Crystal; Space group; Case; Method; Surface energy [J/m2]
CaNb2O(P4O13)(P2O7); C2/m, No. 12; (110)-oriented surface; r2SCAN meta-GGA; 0.70
Fe3Si (triiron silicide); Fm-3m, No. 225; (111)-oriented surface; r2SCAN meta-GGA; 2.38